DFT results

## ZnSiAsP in No. 24
DFT-PBEsol results
V/N: 19.9 A^3/atom

## CsNaMnTe2 in I-4m2
DFT-r2SCAN results
net spin moment: 1.00 μ_B/atom

## SrRhSi3 in No. 107
PET-OMAD-S (machine-learned potential) results
bulk modulus K: 97 GPa

## Li2Pb in No. 63
optB88-vdW results
computed E_gap: 0.00 eV